Simulation summary

α-quartz SiO₂(10-10) slab with vicinal silanols at 7.6 per nm², band of the antisymmetric C-H stretch of CH3 bonded to Si (6 modes per cell) at the reacting site after the step O-H* + SiMe3(NMe2) → O-SiMe3* + HNMe2, 1.3 nm² cell
functional: DFT (PBEsol)
remark: not checked against measurements; the product may have lower forms
infrared intensity (per cell, field normal to the surface): 3.9 km/mol